Computed values

α-quartz SiO2 (P3221), F on O's site next to Mg on Si's site, net spin 1 μB at charge +2 and 0 μB at charge +1
functional: DD-r2SCAN
remark: it has rearranged away from the named sites
mass-weighted displacement ΔQ between the charge states (+2/+1): 2.52 amu^½ Å
largest displacement of an atom between the charge states (+2/+1): 0.31 Å

4H-SiC, V_Si-As_Si pair, on the hexagonal site of Si and the quasi-cubic site of Si, net spin 3 μB at charge 0 and 2 μB at charge -1, in a metastable form at charge -1
functional: DD-r2SCAN
remark: the same atoms are lower as another defect; the spin is unsure
mass-weighted displacement ΔQ between the charge states (0/-1): 0.84 amu^½ Å
largest displacement of an atom between the charge states (0/-1): 0.08 Å

diamond cubic Si (Fd-3m, #227), O_i-F_i pair, net spin 0 μB at charge +1 and 1 μB at charge 0
functional: DD-r2SCAN
remark: one charge is never the lowest (negative U)
mass-weighted displacement ΔQ between the charge states (+1/0): 2.92 amu^½ Å
largest displacement of an atom between the charge states (+1/0): 0.44 Å

baddeleyite (ZrO2), Mn_Zr, net spin 4 μB at charge -1 and 5 μB at charge -2
functional: hybrid DFT (HSE06)
mass-weighted displacement ΔQ between the charge states (-1/-2): 2.83 amu^½ Å
largest displacement of an atom between the charge states (-1/-2): 0.25 Å